Simulation summary

| Formula | System | Method | Remark | Vacuum level shift relative to the unmodified surface, referenced to the electrostatic potential deep in the slab [eV] |
|---|---|---|---|---|
| H-saturated 4H-SiC(000-1) (one H on each topmost C) after 8.1 H/nm² of adsorption | 0.98 nm² cell | rev-vdW-DF2//r2SCAN+rVV10 | a rebuilt layer, which a real surface needn't reach; on the hexagonally stacked one of this polytype's two terraces; r2SCAN+rVV10 missed its lab check on level shifts | 0.57 |
| initially bare GaN(10-10), after adsorbing 12.2 Cl per nm² | 0.99 nm² cell | HSE06//r2SCAN+rVV10 | a rebuilt layer, which a real surface needn't reach | 1.98 |